Q: What does DFT-r2SCAN give for La3Ni7Ga2 (#166)?
A: The EFG tensor eigenvalue V_zz for Ga is -7.31 ×10²¹ V/m², the EFG asymmetry parameter η at the Ga site is 0.00, the absolute value of eQV_zz/h at the gallium nucleus is 30.2 MHz and the highest nuclear quadrupole resonance frequency of gallium is 15.1 MHz.

Task: estimate the DFT-r2SCAN result for BaCu2Ag (#166).
Answer: EFG tensor eigenvalue V_zz for Ba -9.90 ×10²¹ V/m², EFG asymmetry parameter η at the Ba site 0.00, absolute value of eQV_zz/h at the barium nucleus 56.5 MHz, highest nuclear quadrupole resonance frequency of barium 28.3 MHz, EFG tensor eigenvalue V_zz for Cu 6.49 ×10²¹ V/m² and EFG asymmetry parameter η at the Cu site 0.00

Q: What does DFT-r2SCAN give for Hf2ZrRh4Si4 (#71)?
A: The EFG tensor eigenvalue V_zz for Hf is -6.13 ×10²¹ V/m², the EFG asymmetry parameter η at the Hf site is 0.83, the absolute value of eQV_zz/h at the hafnium nucleus is 499 MHz, the highest nuclear quadrupole resonance frequency of hafnium is 99.1 MHz, the EFG tensor eigenvalue V_zz for Zr is -4.61 ×10²¹ V/m² and the EFG asymmetry parameter η at the Zr site is 0.64.

Task: estimate the DFT-r2SCAN result for ordered Ba0.2Sr0.8 (#12).
Answer: EFG tensor eigenvalue V_zz for Ba 0.40 ×10²¹ V/m², EFG asymmetry parameter η at the Ba site 0.17, absolute value of eQV_zz/h at the barium nucleus 2.28 MHz and highest nuclear quadrupole resonance frequency of barium 1.14 MHz

Task: estimate the DFT-r2SCAN result for Pd5BiAs (#123).
Answer: EFG tensor eigenvalue V_zz for Bi 11.1 ×10²¹ V/m², EFG asymmetry parameter η at the Bi site 0.00, absolute value of eQV_zz/h at the bismuth nucleus 113 MHz, highest nuclear quadrupole resonance frequency of bismuth 18.9 MHz, EFG tensor eigenvalue V_zz for As 1.85 ×10²¹ V/m² and EFG asymmetry parameter η at the As site 0.00

Task: estimate the r2SCAN+rVV10 result for C17H21N (#2).
Answer: EFG tensor eigenvalue V_zz for N -10.9 ×10²¹ V/m², EFG asymmetry parameter η at the N site 0.03, absolute value of eQV_zz/h at the nitrogen nucleus 5.39 MHz and highest nuclear quadrupole resonance frequency of nitrogen 4.09 MHz

Task: estimate the DFT-r2SCAN result for Li4SnSiO6 (#5).
Answer: EFG tensor eigenvalue V_zz for Sn 5.77 ×10²¹ V/m², EFG asymmetry parameter η at the Sn site 0.05, EFG tensor eigenvalue V_zz for Si -0.44 ×10²¹ V/m² and EFG asymmetry parameter η at the Si site 0.18

Q: What does DFT-r2SCAN give for BaSr2Al (#123)?
A: The EFG tensor eigenvalue V_zz for Ba is -6.66 ×10²¹ V/m², the EFG asymmetry parameter η at the Ba site is 0.00, the absolute value of eQV_zz/h at the barium nucleus is 38.0 MHz, the highest nuclear quadrupole resonance frequency of barium is 19.0 MHz, the EFG tensor eigenvalue V_zz for Al is -1.10 ×10²¹ V/m² and the EFG asymmetry parameter η at the Al site is 0.00.

Q: What does r2SCAN+rVV10 give for GaSiPS (#156)?
A: The EFG tensor eigenvalue V_zz for Ga is -8.73 ×10²¹ V/m², the EFG asymmetry parameter η at the Ga site is 0.00, the absolute value of eQV_zz/h at the gallium nucleus is 36.1 MHz, the highest nuclear quadrupole resonance frequency of gallium is 18.0 MHz, the EFG tensor eigenvalue V_zz for Si is -1.91 ×10²¹ V/m² and the EFG asymmetry parameter η at the Si site is 0.00.

Task: estimate the r2SCAN+rVV10 result for TlMg2In2Cl7 (#12).
Answer: EFG tensor eigenvalue V_zz for Tl 0.88 ×10²¹ V/m², EFG asymmetry parameter η at the Tl site 0.31, EFG tensor eigenvalue V_zz for Mg -0.31 ×10²¹ V/m², EFG asymmetry parameter η at the Mg site 0.02, absolute value of eQV_zz/h at the magnesium nucleus 1.50 MHz and highest nuclear quadrupole resonance frequency of magnesium 0.451 MHz

Task: estimate the r2SCAN+rVV10 result for I-copper tungsten sulfide.
Answer: EFG tensor eigenvalue V_zz for Cu 1.60 ×10²¹ V/m², EFG asymmetry parameter η at the Cu site 0.98, absolute value of eQV_zz/h at the copper nucleus 8.50 MHz, highest nuclear quadrupole resonance frequency of copper 4.88 MHz, EFG tensor eigenvalue V_zz for W 8.13 ×10²¹ V/m² and EFG asymmetry parameter η at the W site 0.00

Task: estimate the DFT-r2SCAN result for Sr2La2MgTi3O12 (#1).
Answer: EFG tensor eigenvalue V_zz for Mg 0.40 ×10²¹ V/m², EFG asymmetry parameter η at the Mg site 0.60, absolute value of eQV_zz/h at the magnesium nucleus 1.90 MHz and highest nuclear quadrupole resonance frequency of magnesium 0.538 MHz